DD-PBE0 on HSE06 geometries predicts that an interstitial Sc atom in diamond cubic silicon (space group Fd$\bar{3}$m) (charge 0, spin 3/2, about Td symmetry, nucleus: Si with 4 Si at 2.35 to 2.36 Å, 5.96 Å from the atom with the most spin, mean of 12 alike) (remark: the ground state is unsure; sensitive to the k-mesh; the isotropic part lacks core polarization) has an isotropic hyperfine interaction with the ²⁹Si nucleus of -5.95 MHz and an anisotropic ²⁹Si hyperfine constant b (A∥ = a + 2b) of -0.19 MHz.
PBEsol on HSE06 geometries predicts that an O-for-N substitution complexed with a N vacancy in β-silicon nitride (charge +1, spin 1/2, on the N site with 3 Si at a mean 1.73 Å and the N site with 3 Si at a mean 1.74 Å, about Cs symmetry, nucleus: Si with 2 N at 1.76 Å, with the most spin) (remark: this charge is never the stable one; the isotropic part lacks core polarization) has an isotropic hyperfine interaction with the ²⁹Si nucleus of 16.6 MHz and an anisotropic ²⁹Si hyperfine constant b (A∥ = a + 2b) of -29.6 MHz.
PBEsol on HSE06 geometries gives an interstitial H atom complexed with an interstitial H atom in α-quartz silica (space group P3$_{2}$21) (charge -1, spin 1/2, about C2 symmetry, nucleus: Si with 4 O at 1.58 to 1.63 Å, 2.71 Å from the atom with the most spin, mean of 2 alike) (remark: this charge is never the stable one; the isotropic part lacks core polarization) an isotropic hyperfine interaction with the ²⁹Si nucleus of -2.90 MHz and an anisotropic ²⁹Si hyperfine constant b (A∥ = a + 2b) of -0.51 MHz.
DD-PBE0 on HSE06 geometries predicts that a Cl-for-C substitution complexed with an interstitial O atom in 4H-silicon carbide (4H polytype, charge 0, spin 1/2, on the quasi-cubic site of C, about Cs symmetry, nucleus: Si with 3 C at 1.85 Å, 1 Cl at 2.21 Å and 2 Si at 2.59 Å, with the most spin) (remark: the isotropic part lacks core polarization) has an isotropic hyperfine interaction with the ²⁹Si nucleus of -166 MHz and an anisotropic ²⁹Si hyperfine constant b (A∥ = a + 2b) of -44.3 MHz.
HSE06 gives a Fe-for-Si substitution in disilicon dinitride oxide (space group Cmc2$_{1}$) (charge 0, spin 2, about C1 symmetry, nucleus: Si with 1 O at 1.61 Å and 3 N at 1.72 to 1.73 Å, 3.01 Å from the atom with the most spin) (remark: the isotropic part lacks core polarization) an isotropic hyperfine interaction with the ²⁹Si nucleus of -6.90 MHz and an anisotropic ²⁹Si hyperfine constant b (A∥ = a + 2b) of -0.74 MHz.